First-principles data

InGaZnO₄ with an amorphous structure, O atom (bonded to 1 Ga and 2 Zn; to 1 In, 1 Ga and 2 Zn without the defect; 2.90 Å from the defect) at an O vacancy (charge +2; the missing O was bonded to 1 Ga and 2 Zn; nearest metals Zn at 2.2 Å, Ga at 2.5 Å, Zn at 2.8 Å, Ga at 3.1 Å and Ga at 3.5 Å)
functional: DFT (r2SCAN)
remark: not checked against measurements; a learned potential made the glass; without the cell's charged background, about 0.2 eV higher per unit of positive charge; with the core hole its sign may differ
initial-state O 1s core-level binding energy shift relative to the O average in the defect-free film: -0.23 eV
initial-state O 1s core-level binding energy shift relative to the same atom in the defect-free structure: -0.30 eV